With GGA-PBE, we obtain for tetragonal Na5Sr2As3 in No. 139 a crystallographic density Dx of 2.948 g/cm^3, an average nearest-neighbour interatomic distance of 3.149 Å, an a-axis lattice constant of 5.172 Å, a length of lattice vector c of 21.69 Å and an average distance from the Na site to the atoms in its nearest-neighbour shell of 3.376 Å.

With r2SCAN meta-GGA, we obtain for skutterudite iridium triphosphide a crystallographic density Dx of 7.280 g/cm^3, an average nearest-neighbour interatomic distance of 2.268 Å, an a-axis lattice constant of 8.043 Å and an average distance from the P site to its 4 nearest neighbors of 2.323 Å. In experiments on it, the density is 7.36 g/cm³ (skutterudite, 298 K, X-ray density) and a = 8.015 Å (skutterudite, 298 K).

Calculations on rhombohedral Pd3Bi2O2 in No. 166 with GGA-PBEsol yield a crystallographic density Dx of 9.755 g/cm^3, an average nearest-neighbour interatomic distance of 2.275 Å, an a-axis lattice constant of 5.917 Å, a length of lattice vector c of 12.96 Å and an average distance from the O site to its 3 nearest neighbors of 2.043 Å.

Calculations on orthorhombic ordered Hf0.5Zr0.5N in No. 51 with GGA-PBEsol yield a crystallographic density Dx of 10.69 g/cm^3 and an average nearest-neighbour interatomic distance of 2.262 Å.

With GGA-PBE, we obtain for Ba3Hf3Al2O2 in P-4m2 a crystallographic density Dx of 7.192 g/cm^3, an average nearest-neighbour interatomic distance of 2.554 Å, an a-axis lattice constant of 4.986 Å, a length of lattice vector c of 9.599 Å and an average distance from the O site to the atoms in its nearest-neighbour shell of 2.057 Å.

With GGA-PBEsol, we obtain for trigonal Ni3AgInBi in No. 156 a crystallographic density Dx of 11.02 g/cm^3, an average nearest-neighbour interatomic distance of 2.604 Å, an a-axis lattice constant of 4.409 Å, a length of lattice vector c of 5.442 Å and an average distance from the Ag site to its 14 nearest neighbors of 2.875 Å.

Calculations on hexagonal BaAlGa in No. 187 with r2SCAN meta-GGA yield a crystallographic density Dx of 4.321 g/cm^3, an average nearest-neighbour interatomic distance of 2.940 Å, an a-axis lattice constant of 4.463 Å, a length of lattice vector c of 5.213 Å and an average distance from the Ga site to its 3 nearest neighbors of 2.577 Å.

With GGA-PBEsol, we obtain for cubic titanium nitride fluoride in No. 216 a crystallographic density Dx of 4.638 g/cm^3, an average nearest-neighbour interatomic distance of 2.111 Å, an a-axis lattice constant of 4.875 Å and an average distance from the Ti site to its 8 nearest neighbors of 2.111 Å.